Calculated properties

Calculations on a C atom (bonded to 3 H and N; one of 4 alike) of intact adsorbed Zr(NEtMe)4 on dried amorphous SiO2 surface with strained, exposed Si and a free OH density of 1.4 nm⁻² (surface coverage 0.69 nm⁻²) with PBEsol ΔSCF on r2SCAN+rVV10 geometries (remark: its lab check passed, but had no case like this; one small patch, and a learned potential made the glass; the surface is metastable, as it has a lower form; at best metastable, as a reacted form is lower) yield a BE(C 1s) relative to E_vac of the surface prior to adsorption (single-line experimental calibration) of 291.03 eV.

Calculations on the lithium-titanium pair (Li_{i}–Ti_{Hf}) in baddeleyite-type HfO2 (charge 0, spin 1/2, about C1 symmetry, nucleus: Ti with 7 O at 2.02 to 2.41 Å and 1 Li at 2.31 Å, part of the defect and with the most spin) with r2SCAN on HSE06 geometries (remark: transition-metal guests' couplings missed their lab check; much of the isotropic part may be the PAW potential's error; the orbital term is left out, and may be large; in a test radical the isotropic part was over 25% off the all-electron value) yield a ⁴⁷Ti isotropic hyperfine coupling constant of 22.0 MHz.

With r²SCAN, we obtain for an H atom (of a hydroxyl; nearest O at 1.000 and 1.56 Å; its O has Zn at 2.01 Å (which has 4 O), In at 2.08 Å (5 O), Zn at 2.30 Å (5 O)) at interstitial H (charge -1; as a hydroxyl; nearest metals Zn at 2.5 Å, Zn at 2.6 Å, In at 2.7 Å, In at 2.7 Å and In at 2.8 Å) in amorphous indium zinc oxide with an atomic In:Zn ratio of 5:1 (remark: such values missed their lab check, which had only other elements; a learned potential made the glass; it may ionize in a larger cell; metals trap two of the electrons, and in HSE06 such forms are almost never as stable as charge +1) a ²H C_Q of 0.184 MHz and an asymmetry parameter of the nuclear quadrupole interaction of 0.05.

Calculations on the lithium-boron pair (Li_{Al}–B_{Al}) in w-AlN (charge -1, spin 1/2, about C1 symmetry, nucleus: N with 1 B at 1.67 Å and 3 Al at 1.93 to 1.94 Å, 2.5 Å from the atom with the most spin) with r2SCAN on HSE06 geometries yield a ¹⁴N nuclear quadrupole coupling constant of 1.58 MHz and a Voronoi spin population of the atom of 0.094 electrons.